formula; space group; experiment; theory; remark; refraction index; linear birefringence
Ca4GdO(BO3)3; Cm; size of the birefringence = 0.035 (single crystal, at 532 nm); HSEsol; of the electrons alone, at long wavelengths; 1.72; 0.0345
Pb4FeSb6S14; P21/c; -; BLYP; "it relaxed far from the starting structure; of the electrons alone, at long wavelengths"; 3.11; 0.519
LiGdF4 (lithium gadolinium tetrafluoride); #88; -; GGA-PBE; of the electrons alone, at long wavelengths; 1.55; 0.0452
rocksalt strontium monoxide; -; refractive index = 1.87 (average index); r²SCAN; of the electrons alone, at long wavelengths; 1.88; 0.000